Computed values

SrMn₂N₂ (P3̄m1, #164) was studied in r2SCAN+rVV10, where its formation energy equals -0.7 eV/atom.

Within a learned potential, on a structure that the potential relaxed and DFT didn't, SrMg₄BeN₄ (R3̄m, #166) is found to have a volume by a learned potential, on a structure that it relaxed and DFT didn't of 13.33 Å³ per atom, a formation energy by a learned potential, on a structure that it relaxed and DFT didn't of -0.889 eV per atom and an energy above rivals by a learned potential, on a structure that it relaxed and DFT didn't of 76 meV per atom.

NiMn₂FeO₆ (R3, #146) (transition: Curie) was studied in r2SCAN linear response, Monte Carlo, where its Curie temperature by linear response equals 524 K.

Within r2SCAN+rVV10, CsAuO (Cmcm, #63) is found to have a magnetic moment of 0.0 μB/atom.

Cs₃FeSe₃ (C2/m, #12) was studied in r2SCAN+rVV10, where its magnetic moment equals 0.0 μB/atom.

Within r2SCAN+rVV10, Rb2K2PtSe5 (Pmma) is found to have a volume of 29 Å³/atom.

Within r2SCAN+rVV10, LiBaCl₃ (R3̄c, #167) is found to have a formation energy of -2.6 eV/atom.

Tl₂ZnTe₂ (I4̄2d, #122) was studied in r2SCAN+rVV10, where its calculated band gap equals 1.0 eV.

Rb₂TcNCl₅ (Pnma, #62) was studied in r2SCAN+rVV10, where its volume equals 26 Å³/atom.

BaCr₂Bi₂ (I4/mmm, #139) was studied in r2SCAN+rVV10, where its formation energy equals -0.3 eV/atom.

Within r2SCAN+rVV10, LiAuCl₂ (R3̄m, #166) is found to have a calculated band gap of 3.0 eV.

Within r²SCAN, ZrV₂O₇ (R3̄, #148) is found to have a volume of 19 Å³/atom.